Simulation summary

* 4H-SiC, C vacancy adjacent to Si-site vanadium, 4H polytype, charge +2, spin 1/2, on the hexagonal site of C and the quasi-cubic site of Si, about Cs symmetry, nucleus: Si with 4 C at 1.88 to 1.91 Å, 3.31 Å from the atom with the most spin: r2SCAN on HSE06 geometries local spin population from Voronoi analysis 0.010 electrons
* monoclinic HfO2 in P21/c, Lu on Hf's site next to Sn on Hf's site, charge 0, spin 1/2, about C1 symmetry, nucleus: Sn with 6 O at 2.00 to 2.13 Å, part of the defect, 2.68 Å from the atom with the most spin: DD-PBE0 on HSE06 geometries local spin population from Voronoi analysis -0.007 electrons